First-principles data

Task: estimate the HISS result for HfSiO₄/Si(001) interface with a nearby oxygen vacancy (d = 4.0 Å into a-HfSiO₄ from interface #1, Si(001) (upper face)/HfSiO₄, site CN = 2 (Hf) + 1 (Si)) (remark: one site in one model; includes a wider rearrangement of the stack; a nearby site is lower; a lower state of another sort isn't counted; the defect moves or rebonds away from this site; not converged with the cell's size; a lower structure may be missing; the same calculation in HSE06 missed its lab check).
Answer: transition level above valence band of Si (+2/+1) 0.86 eV

Task: estimate the TASK result for an interstitial H atom near the interface of a Si₄O₅N₂ layer on Si(001) (interface 1, 1.3 Å deep in Si, 1 bonded N neighbours when charged +1, 1 bonded Si when charged -1) (remark: one site in one model; one charge is only metastable; its rebonding leaves an atom further out short of a bond; its depth differs with its charge; the same calculation in HSE06 missed its lab check).
Answer: transition level above valence band of Si (+1/0) 1.07 eV

Q: What does r²SCAN give for an interstitial H atom near the interface of a SiO₂ layer on Si(110) (4.4 Å from interface 1 in a-SiO₂, bonded to 1 O for q = +1 and to 1 Si for q = -1) (remark: one site in one model; its rebonding leaves an atom further out short of a bond; its depth differs with its charge; the same calculation in HSE06 missed its lab check)?
A: The transition level above valence band of Si (+1/-1) is 0.21 eV.

Q: What does HSE06 give for a Si vacancy near the interface of Si3N4 on Si(001) (3.8 Å into the Si from interface 1, at a site bonded to 4 Si) (remark: one site in one model; the defect moves or rebonds away from this site; includes a wider rearrangement of the stack; the carrier is trapped on other atoms nearby; not converged with the cell's size; this method missed its lab check)?
A: The transition level above valence band of Si (+2/0) is 0.11 eV, the transition level below conduction band of Si (+2/0) is 1.02 eV, the transition level above valence band of amorphous Si3N4 (+2/0) is 1.65 eV and the transition level below conduction band of amorphous Si3N4 (+2/0) is 2.80 eV.